[RPBE//r2SCAN+rVV10] α-cristobalite SiO2(101) with 4.9 single silanols per nm², reaction O-NbF4* + H2O → O-NbF3(OH)* + HF (co-reactant's ligand exchange; following O-H* + NbF5 → O-NbF4* + HF; the grafted Nb is bonded to one O and one OH of the surface), 1.63 nm² cell (remark: r2SCAN+rVV10 missed its lab check on barriers): activation barrier (from the adsorbed state) = 0.71 eV, transition-state energy (relative to the separated reactants) = 0.26 eV, reverse barrier (from the adsorbed products) = 0.00 eV, overall barrier (largest rise from any state to a later one, desorption included) = 0.95 eV
[ωB97M-V//r2SCAN+rVV10] Ge(100)-(2×1), with one H on each dimer atom, reaction Ge-H* + MgCp2 → Ge-Mg(C5H5)* + CpH (ligand exchange on a hydrogen-ended surface), 1.28 nm² cell (remark: not checked against measurements): activation barrier (from the adsorbed state) = 1.43 eV, transition-state energy (relative to the separated reactants) = 0.84 eV, reverse barrier (from the adsorbed products) = 1.02 eV, overall barrier (largest rise from any state to a later one, desorption included) = 1.43 eV